Calculated properties

[r²SCAN] Rb2K2AuBr2Cl (space group P2/m), +3.6% biaxial strain in the (001) plane: strain energy = 5.095 meV per atom, average in-plane stress (σxx + σyy)/2 (tensile > 0) = 0.602 GPa
[r²SCAN] kyanite (Al2SiO5) (space group P-1), uniaxial [100] strain of -0.8%: distance from O to its farthest first-shell neighbor = 1.984 Å, ⟨ε⊥⟩ = 0.148 %
[GGA-PBEsol] MnTa3O8 (space group Cm) (remark: not the ground state): net magnetization = 0.41 Bohr magnetons per atom
[GAM] Au2GeO3 (space group P21/m) (remark: doubtful: it includes the strain energy of another functional's geometry): heat of formation = -0.53 eV/atom
[r²SCAN] Cr2VRu2N5 (space group R3m) (remark: doubtful: it includes the strain energy of another functional's geometry): heat of formation = -0.26 eV/atom
[PET-OMat-S (machine-learned potential)] Al6IrNi3Pt2 (space group Amm2): heat of formation = -0.79 eV/atom
[r²SCAN] LiLa2AuO2S2 (space group P-4m2): cell volume per atom = 18.0 A^3/atom
[vdW-DF2] Cu3FrS2 (space group P-3m1) (remark: doubtful: it relaxed to a cell whose proportions differ from the given one's by over 8%): lowest ω_opt(Γ) (< 0 if imaginary) = 50.00 cm^-1
[HSE] Hf3Cr2C4N (space group R3m): net magnetization = 0.48 Bohr magnetons per atom
[HSE06@PBE] MgS (space group P63mc): calculated direct band gap = 4.496 eV
[GGA-PBEsol] Sn2GeTe3 (space group Immm) (remark: doubtful: the gap is so narrow that the bands may be crossed or inverted): calculated direct band gap = 0.032 eV
[RPA@r²SCAN] GaCuPdPt (space group P4mm): heat of formation = -0.48 eV/atom